Simulation summary

## attack by H2O2, with retention of its O–O bond, that ruptures the Y–O bond of an YCl2(H2O)-OY(OH)2(H2O) cluster representing Y2O3 in aqueous medium, 3 further explicit waters, etchant at 1 mol/L, a path on which the metal first binds the new group
ωB97M-V/C-PCM//B3LYP-D4 results
remark: this method missed its lab check; includes the metal's uptake of water; the metal may hold too few waters; forms with a further bridge, which can be much lower, were left out
Gibbs free energy of the fourth transition state (Y-O bond cleavage) relative to the separated reactants at 25 °C: -71.3 kJ/mol
free energy of the product complex with respect to the isolated reactants at 25 °C: -95.7 kJ/mol

## low-density amorphous InGaZnO4 (5.53 g/cm³), Ga atom (bonded to 4 O at 1.83 to 1.86 Å) (the higher in coupling of 2 such), defect-free, quenched sample 4
r²SCAN with semicore states results
remark: such values missed their lab check; a learned potential made the glass
nuclear quadrupole coupling constant C_Q of ⁷¹Ga: 19.9 MHz

## Rh(CH2CHCH2)3 adsorbed on Rh(111) precovered with 5.7 CO per nm², 1.57 nm² cell
rev-vdW-DF2 results
nearest surface Rh distance from adsorbate C: 2.12 angstrom
length of the longest Rh-C bond within the adsorbed species: 2.46 angstrom
longest C–C bond in the adsorbed species: 1.46 angstrom

## bare Ru(0001) surface, MoO2Cl2 adsorbed on a full inhibitor layer of acetylacetone (enol) (bound by Hacac → C5H7O2* + ½ H2; 2.5 per nm²), 1.57 nm² cell, gas at 10 Pa
transition-state theory on optB88-vdW//r²SCAN+rVV10 results
remark: not checked against measurements; with estimated vibrations
log₁₀ of the equilibrium fractional surface coverage of the undissociated molecule at 400 °C, reactions excluded: -6.7

## bare monoclinic ZrO2(-111), ordered monolayer of the thiol C4H10S (R-SH → RS* + H*, R = butyl, H* on a surface anion), 2.25 molecules per nm², 1 per cell
BEEF-vdW on rev-vdW-DF2 geometries results
remark: this kind of calculation missed its lab check; such changes were mostly too negative
work function change upon coating (vacuum level shift, no band bending): -0.55 eV

## amorphous phase of In-Ga-Zn-O with 1:2:1 cation stoichiometry, O atom (bonded to 2 In and 2 Ga at 1.90 to 2.47 Å), defect-free, quenched sample 3
r²SCAN with semicore states results
remark: such values missed their lab check; a learned potential made the glass
¹⁷O quadrupole coupling C_Q (eQV_zz/h): 3.27 MHz

## adlayer of atomic Si on Si/Ti-terminated C54-TiSi2(131) (axes a < b < c), 1.11 nm² cell
optB88-vdW//rev-vdW-DF2 results
remark: not checked against measurements; the surface itself rearranges; at best metastable in rev-vdW-DF2
E_f per adsorbate at 18.1 nm⁻² (average, referenced to SiH4(g) and H2(g)): 0.07 eV

## Rh2Si in Pnma, (101) facet, outer planes as cut: Si/Rh/Rh/Rh at depths of 0.0/0.2/0.5/0.7 Å, number 2 by rising energy of 2 such terminations, which differ deeper down, axes: 5.5 × 3.9 × 7.4 Å
rev-vdW-DF2 results
remark: not checked against measurements
surface energy per unit area: 2.39 J m⁻²

## cleavage of the Ti–O bond by HF in water for the Ti(OH)2F-OTi(OH)3 cluster model of TiO2, 3 further explicit waters, etchant at 1 mol/L, a path on which the metal first binds the new group
r²SCAN-D4/SMD//B3LYP-D4 results
remark: this method missed its lab check; the change with temperature is unreliable; the metal has fewer neighbors than in many solids, so may react far more easily than its film; the metal may hold too few waters; ωB97M-V's barriers on metals are below measured ones; forms with a further bridge, which can be much lower, were left out
common logarithm of the transition-state theory (TST) rate per bond per second in 1 molar etchant at 80 °C: 5.8

## amorphous phase of In-Ga-Zn-O with 3:1:1 cation stoichiometry, O atom (bonded to 4 In; 3.10 Å from the defect) at an O vacancy (charge +2; the missing O was bonded to 2 In, 1 Ga and 1 Zn; nearest metals Zn at 2.1 Å, In at 2.5 Å, In at 2.5 Å, Ga at 2.7 Å and In at 3.5 Å)
r2SCAN results
remark: not checked against measurements; a learned potential made the glass; includes a lasting rearrangement of the glass; without the cell's charged background, about 0.2 eV higher per unit of positive charge; with the core hole its sign may differ
ΔE_B(O 1s, initial state) with respect to the pristine-film O average: -0.11 eV
initial-state ΔBE(O 1s) vs. the same atom without the defect: 0.08 eV

## amorphous SiO2 with 4.1 OH per nm², reaction Mo(cht)(CO)3 → Mo(cht)(CO)2* + CO (Mo(cht)(CO)3 = tricarbonyl(cycloheptatriene)molybdenum) at a full inhibitor layer of bis(dimethylamino)dimethylsilane (bound by SiMe2(NMe2)2 + H* → SiC4H12N* + C2H7N; 2.1 per nm²), less one molecule per cell,, 1.45 nm² cell
HSE06-D3(BJ)//r²SCAN+rVV10 results
remark: not checked against measurements; a lower path may exist; an unconfirmed saddle; one patch of a glass that a learned potential made; the reference layer relaxed to a lower form; the slab has a lower form
apparent activation energy relative to the separated reactants: 0.92 eV
E_a from the adsorbed state: 1.78 eV
shift of the transition-state energy by the inhibitor, inhibited less uninhibited surface, each at its best site: 0.36 eV

## wurtzite CoO(0001) with 5.7 bridging OH per nm² (a model of cobalt's native oxide), reaction Ru(tmm)(CO)3 → Ru(tmm)(CO)2* + CO (Ru(tmm)(CO)3 = tricarbonyl(trimethylenemethane)ruthenium), 1.40 nm² cell
HSE06-D3(BJ)//r²SCAN+rVV10 results
remark: not checked against measurements
energy of the adsorbed products relative to the separated reactants: 0.91 eV
reaction energy from the separated reactants to the separated products: 0.50 eV
desorption energy of the gaseous by-product: -0.42 eV

## P + Cl system (two neutral atoms in free space), lowest electronic state found, positive if the Cl end is positive
scalar-relativistic r²SCAN results
dipole moment at a separation of 0.45 Å: 0.49 D
dipole moment at a separation of 0.5 Å: 0.50 D
dipole moment at a separation of 0.6 Å: 0.66 D
dipole moment at a separation of 0.7 Å: 0.91 D
dipole moment at a separation of 0.8 Å: 2.36 D
dipole moment at a separation of 0.9 Å: 2.50 D

## vacant O site in amorphous In–Zn oxide (In:Zn = 2:1), 168-atom sample no. 7
r²SCAN + transition-state theory results
remark: a learned potential made the glass; not checked against measurements; corrected for the glass's own relaxation
log D (base 10, D in cm²/s) for the +2 charge state at 100 °C: -15.7
log D (base 10, D in cm²/s) for the +2 charge state at 200 °C: -12.8
log D (base 10, D in cm²/s) for the +2 charge state at 300 °C: -10.8
log D (base 10, D in cm²/s) for the +2 charge state at 400 °C: -9.5

## cleavage of the Ge–Si bond by HF in water for the Ge(SiH3)(OH)2-SiH3 cluster model of SiGe, 3 further explicit waters, etchant at 1 mol/L, associative path
PBE0-D3(BJ)/SMD//B3LYP-D4 results
remark: this method missed its lab check
Gibbs free energy of the reactant complex relative to the separated reactants at 25 °C: 10.7 kJ/mol
relative Gibbs energy of intermediate 1 (adduct, 25 °C, separated reactants = 0): 53.8 kJ/mol
G(TS2) − G(separated reactants) for the Ge–Si bond-breaking step at 25 °C: 145.5 kJ/mol
Gibbs free energy change at 25 °C from the separated reactants to the second intermediate, with the bond broken and a new group bonded to the central atom: 137.2 kJ/mol
free energy of the product complex with respect to the isolated reactants at 25 °C: -6.1 kJ/mol

## aqueous [Ru(C6H5O3)(H2O)4]²⁺, octahedral, doublet, ligand bound by 1 carbonyl O and 1 phenolic O; ligand, in any protonation state: maltolate
ωB97M-V/SMD//B3LYP-D4 with 12 explicit outer waters results
total outer-water charge (IAO): 0.55 e

## the reaction CHNH* → CH* + NH* on Ni(111)
optB88-vdW//rev-vdW-DF2 results
remark: not checked against measurements
ΔE_rxn (species adsorbed separately): -0.46 eV

## otherwise H-covered Si(001)-2×1, gain peak (mostly the symmetric Si-H stretch of SiH3 bonded to Ge) in the infrared difference spectrum (after less before, reacting groups only, field normal to the surface, 20 cm-1 line width) of the step Si2H6(g) → SiH3* + SiH3* (at neighbouring atoms of two dimers in one row (bare Ge and bare Ge)), 2.4 nm² cell
r²SCAN+rVV10 results
remark: not checked against measurements; this method's intensities are noisy on Si and Ge, and weak ones by twofold or more; the product may have lower forms
IR intensity increase ΔI per cell, as one line of the same peak height: 34 km/mol

## baddeleyite-type hafnia, iridium in an interstitial position (Ir_i), net spin 1 μB at charge 0 and 0 μB at charge -1, in a metastable form at charge -1
HISS + one-dimensional multiphonon theory with HSE06 coupling results
remark: one charge is never the lowest (negative U); from an extrapolated curve; near or past the s-wave limit, so it only shows fast capture; such values missed their lab check badly, and real capture can be far faster
direct NMP electron capture cross section, 300 K, charge state 0: 6.4e-14 cm²

## the gas-phase reaction SeH(NMe2) → Se + HNMe2
CCSD(T)//PBE0-D3(BJ) results
remark: not checked against measurements
reaction enthalpy ΔH_r at T = 298 K: 124.4 kJ/mol

## Ge:Pb (Fd-3m, [Pb] = 6.8×10²⁰ cm⁻³, 1.56% of Ge sites), periodic array of neutral dopants, at the undoped r2SCAN lattice, no spin-orbit coupling, conduction band edge taken at L
TASK on r²SCAN geometries results
remark: not checked against measurements
root-mean-square matrix element for electron scattering by dopants, multiplied by the cell volume, at wavevector transfer 0.96 Å⁻¹ and 0.02 eV from the band edge: 38 eV Å³

## aluminum in Fm-3m, Sn substituting for Al at an intrinsic stacking fault (ISF) on (111), relative to its site in the bulk
r²SCAN (VASP) results
remark: not checked against measurements
site energy at 1.2 Å from the fault center (hexagonal stacking): -0.075 eV
relative energy of the site with local cubic stacking at a distance of 3.5 Å from the middle of the fault: -0.003 eV
relative energy of the site with local cubic stacking at a distance of 5.8 Å from the middle of the fault: -0.015 eV
relative energy of the site with local cubic stacking at a distance of 10.4 Å from the middle of the fault: 0.004 eV

## single N-for-O substitution in an amorphous oxide with cation composition In:Ga:Zn = 1:3:2, at an O site originally bonded to Ga at 1.87 Å, In at 2.07 Å, In at 2.07 Å, Fermi level at the conduction band minimum, against ½N2 and ½O2
r2SCAN results
remark: a learned potential made the glass; not checked against measurements, and a related check on crystals missed; one site in one model
formation energy in charge state -1: 4.18 eV

## InP in F-43m, coherent twin boundary on (111), a rotation twin, with 10×10²⁰ free electrons per cm³
r2SCAN results
expansion normal to the fault plane: -0.001 angstrom

## three-coordinated Si dangling-bond site (all three neighbours Si) near the interface of HfO2/SiO2 on a Si(001) substrate, 0.6 Å into the Si from interface 4, the lower (001) face of Si against SiO2, total charge 0, reaction: Si-H → H in one of that atom's back bonds
HISS results
remark: one path at one site in one model; the same calculation in HSE06 missed its lab check
forward activation energy: 1.67 eV
barrier height for the reverse reaction: 0.25 eV
E_FS − E_IS: 1.42 eV

## β-Ga2O3 in C2/m, C on O's site next to Si on Ga's site, in its lowest form at each charge
r2SCAN results
remark: not checked against measurements
lowest eigenvalue of the elastic dipole tensor in charge state -1, with the Fermi level at the VBM (positive for lattice expansion): 1.7 eV
intermediate principal value of the elastic dipole tensor (positive = expansive) for charge state -1, Fermi level at the VBM: 2.2 eV
largest principal elastic dipole component, q = -1, Fermi level referenced to and set at the VBM (positive sign for lattice dilation): 7.2 eV

## *WOI → *WI + *O over W(110)
harmonic transition-state theory on optB88-vdW//rev-vdW-DF2 results
remark: the same calculation in rev-vdW-DF2 missed its lab check on barriers
log10 of the forward rate coefficient in s⁻¹ at 200 °C: 3.3
log10 of the forward rate coefficient in s⁻¹ at 300 °C: 4.9
log10 of the forward rate coefficient in s⁻¹ at 400 °C: 6.0

## third transition state in the aqueous cleavage of the Si-Ge bond of SiH(GeH3)F-GeH3 (a cluster model of SiGe) by water, 3 further explicit waters, in pure water, associative path; at this point: H transfer
B3LYP-D4/C-PCM results
length of the Si–Ge bond to the leaving group: 4.506 angstrom
magnitude of the imaginary vibrational frequency: 703 cm⁻¹

## F solute at the Cu Σ5(310)[001] STGB (fcc), substituting for Cu, 2.47 solute atoms per nm²
r²SCAN + Landauer transport results
remark: this method missed its lab check on pure metals' clean boundaries
segregation-induced change in GB specific resistance: 0.235 fΩ m²
area-normalized resistance: 0.388 fΩ m²
⟨R⟩, average electron reflection probability: 30.8 %
Landauer G/A: 0.7921 ×10¹⁵ S/m²

## Hf0.5Zr0.5O2 in the tetragonal P42/nmc structure with Gd replacing 12.5% of the cations, charge-balanced by vacancies on 3.12% of the O sites, stress-free, one quasi-random Hf14Zr14Gd4O62 cell
r²SCAN+rVV10 results
remark: not checked against measurements; the tetragonal cell is distorted, and is tetragonal only on average; nearer to cubic than to tetragonal
⟨ε_∞⟩: 4.83

## rutile TiO2, (001) film at +2% biaxial strain, space group I-4, the ideal rutile cell's axes a ≤ b
PBEsol on r²SCAN+rVV10 geometries results
remark: this method missed its lab check; its symmetry isn't settled
high-frequency dielectric constant along a: 6.87
ε_∞ (E ∥ b): 6.87
cc component of the high-frequency dielectric tensor ε_∞: 8.67

## gaseous Hf(EtCp), name: (ethylcyclopentadienyl)hafnium
ωB97M-V without VV10//ωB97X-D3(BJ) results
magnitude of the dipole moment: 1.64 D